BEEF-vdW gives a neutral Si-on-Rh antisite in TiRh2Si (I4/mmm) (32-atom cell) a N(E) within ~0.4 eV of EF of 0.552 states/eV per atom.
DFT (r2SCAN) predicts that F6 Ni1 Sn2 (10-10) (P-3) (slab thickness = 10.1 Å) has a largest local magnetic moment (spin contribution) of 1.734 μ_B.
DFT (r2SCAN) gives a Nb_Pd[0] center in Nb6 Pd1 Ta1 (I4/mmm) (32-atom host supercell, chemical potentials taken from the elemental phases) a defect formation enthalpy ΔHf of 0.17 eV.
HSE06+D3(BJ) gives an isolated sheet of Pt1 Se6 Ti1 V1 (Cm) (2-layer) (remark: doubtful: the run may have ended in a false, metastable or unconverged electronic or spin state) a magnetic moment of 0.12 μB/atom.
DFT (r2SCAN) predicts that Ag4 Zn5 (100) (I4/mmm) (slab thickness = 4.1 Å) has a surface energy per unit area of 1.07 J/m^2.
hybrid DFT (HSE06) predicts that In5 Pt1 (I4/mcm) has a N(E) within ~0.4 eV of EF of 0.220 states/eV per atom.
vdW-DF2 gives the (10-10) surface of ZrV2 (P63/mmc) (8.9 Å film) a theoretical band-gap energy of 0.00 eV. Measurements on bulk ZrV2 (Fd-3m) find a band gap of 0 eV (a metal, no gap).
vdW-DF-C09 gives a (001) film of RuFeIr3 (about 10 Å thick (on the ordered crystal's own axes)) a theoretical band-gap energy of 0.00 eV.